First-principles data

We ran r2SCAN+SOC on Sr3BN3 (P4/mmm) (remark: doubtful) and found that its hole mass (harmonic mean over directions) is 0.616 m_e. When Sn3SSe5 (R3) is calculated with r2SCAN+D3(BJ), the hole mass (harmonic mean over directions) is 0.966 m_e. When ScBa2O3Cl (P4/nmm) is calculated with BEEF-vdW, the hole mass (harmonic mean over directions) is 2.193 m_e. When VCu3O3Te (R3m) is calculated with DFT-PBEsol, the hole mass (harmonic mean over directions) is 1.986 m_e, the elastic constant C11 is 59.70 GPa, the elastic constant C12 is 66.66 GPa, the elastic constant C13 is 35.38 GPa and the elastic constant C33 is 43.79 GPa. We ran optB88-vdW on NbAg2LiSe4 (P-42m) and found that its hole mass (harmonic mean over directions) is 0.767 m_e. We ran DFT-r2SCAN on GaYTe2 (Amm2) and found that its hole mass (harmonic mean over directions) is 0.117 m_e, its shear modulus (Hill average) is 36.08 GPa, its Young's modulus (Hill average) is 88.69 GPa, its Poisson's ratio (Hill average) is 0.229, its longitudinal speed of sound in a polycrystal is 4.005 km/s and its transverse speed of sound in a polycrystal is 2.375 km/s. When ScLuRb2S4 (P2/m) is calculated with r2SCAN+D3(BJ)-ATM, the hole mass (harmonic mean over directions) is 0.521 m_e. When AlLaSe2 (Pmn21) is calculated with DFT-PBEsol, the hole mass (harmonic mean over directions) is 0.351 m_e, the shear modulus (Hill average) is 40.43 GPa, the Young's modulus (Hill average) is 99.95 GPa, the Poisson's ratio (Hill average) is 0.236 and the longitudinal speed of sound in a polycrystal is 4.511 km/s.